Computed values

HSE06 run on Sc4SiTe3 (I4/mmm), (100) surface plane, 14.2 Å thin film finished: E_vac − E_F = 3.27 eV
HSE06 run on MoTi4 (I4/m), (100) surface plane, 7.2 Å thin film finished: E_vac − E_F = 3.74 eV
r2SCAN+rVV10 run on VP2S6 (R3), sheet, 1 layer finished: E_vac − E_F = 6.18 eV
r2SCAN+D3(BJ)+SOC run on GeInTe3 (P21/m), (010) surface plane, 4.2 Å thin film finished: E_vac − E_F = 5.32 eV
rMS-RPBEl run on AlPtTa (F-43m), (110) surface plane, 14.9 Å thin film finished: E_vac − E_F = 4.14 eV
r2SCAN run on MoNb4Ta4, film, in (110) orientation,, around 14 Å in thickness, indices relative to the ordered structure's axes, outermost Nb exchanged for V finished: E_vac − E_F = 4.56 eV
GAM run on Au2Cu8Si, film, in (100) orientation,, approximately 13 Å thick, indexed in the unit cell of the ordered structure finished: E_vac − E_F = 4.44 eV
HSE06 run on AgCa6Pd5, film, in (010) orientation,, film thickness ~15 Å, {110}-oriented with respect to the parent cubic axes finished: E_vac − E_F = 2.82 eV
PBEsol run on Sn4Sr (Cmcm), (110) surface plane, 9.1 Å thin film finished: E_vac − E_F = 3.31 eV
PBEsol run on Ge6MoTi2 (C222), (001) surface plane, 20.1 Å thin film finished: E_vac − E_F = 3.98 eV
PBEsol run on C14 Cr2Ti, (10-10) surface plane, 12.5 Å thin film finished: E_vac − E_F = 4.12 eV
HSE06 run on PtTa (P4/mmm), (110) surface plane, 17.8 Å thin film finished: E_vac − E_F = 4.53 eV
r2SCAN+D3(BJ)-ATM run on CuOY3 (Cmcm), (100) surface plane, 3.6 Å thin film finished: E_vac − E_F = 2.86 eV
r2SCAN run on Ca8Y (I4/mmm), (001) surface, 5.4 Å film finished: E_vac − E_F = 2.63 eV
r2SCAN run on alpha-AuTi, (100) surface plane, 8.3 Å thin film finished: E_vac − E_F = 3.72 eV
optB88-vdW run on NiPd2 (I4/mmm), (100) surface plane, 4.1 Å thin film finished: E_vac − E_F = 4.75 eV
HISS run on Al12Si (Im-3), (001) surface, 3.8 Å film finished: E_vac − E_F = 3.91 eV
PBEsol run on BiPd4Pt (C2/m), (010) surface plane, 8.5 Å thin film finished: E_vac − E_F = 4.87 eV
PBEsol run on Ag4Cu3 (C2/m), (001) surface plane, 15.1 Å thin film finished: E_vac − E_F = 4.34 eV
r2SCAN run on KMnSb (P4/nmm), (100) surface plane, 6.8 Å thin film (remark: not the ground state; doubtful) finished: E_vac − E_F = 2.44 eV
r2SCAN+SOC run on Au2Pd8Te (C2/m), (110) surface plane, 11.6 Å thin film finished: E_vac − E_F = 4.85 eV
r2SCAN run on CoHf5Ru4 (P4/mmm), (110) surface plane, 6.8 Å thin film finished: E_vac − E_F = 4.44 eV
r2SCAN+rVV10 run on AlCo3Mn2 (Cmmm), (100) surface plane, 7.9 Å thin film finished: E_vac − E_F = 4.57 eV
r2SCAN run on MnTaTi (I4mm), (110) surface plane, 10.7 Å thin film finished: E_vac − E_F = 4.52 eV
HSE06 run on InRu4Sc5 (P4/mmm), (101) surface plane, 9.4 Å thin film finished: E_vac − E_F = 3.61 eV
r2SCAN run on Pt3Rh (I4/mmm), (100) surface plane, 5.8 Å thin film finished: E_vac − E_F = 5.57 eV
MS-B86bl run on Ta2Nb4CN5 (C2/m), (100) surface, 11.3 Å film finished: E_vac − E_F = 3.40 eV
r2SCAN run on GeZr2 (I4/mcm), (101) surface plane, 10.4 Å thin film finished: E_vac − E_F = 3.38 eV
WC run on Au3TiZn2 (P4/mmm), (110) surface plane, 8.6 Å thin film finished: E_vac − E_F = 4.48 eV
HSE06 run on CoIn (P6/mmm), (10-10) surface plane, 10.4 Å thin film finished: E_vac − E_F = 4.23 eV
HSE06 run on MnRhSb (F-43m), (110) surface plane, 10.6 Å thin film finished: E_vac − E_F = 4.39 eV
r2SCAN run on ordered ZnW0.5Mo0.5N2 (P-6m2), (11-20) surface plane, 5.8 Å thin film finished: E_vac − E_F = 4.00 eV